Task: estimate the HSE06 on r²SCAN geometries result for nitrogen interstitial at the Si-core 90-degree Shockley partial in cubic SiC [F4̄3m] (Burgers vector 1/6⟨112⟩, line along ⟨110⟩, glide plane (111), core structure: glide set, with the double-period reconstruction, one defect per 12.3 Å of line) (remark: the same calculation in r2SCAN missed its lab check in Si; the core shifts or is rebuilt, so it depends on the defects' spacing).
Answer: binding energy to the dislocation (positive if they attract, Fermi level 0.64 eV above the valence band) 3.72 eV and binding energy to the dislocation (positive if they attract, Fermi level 2.23 eV above the valence band) 3.45 eV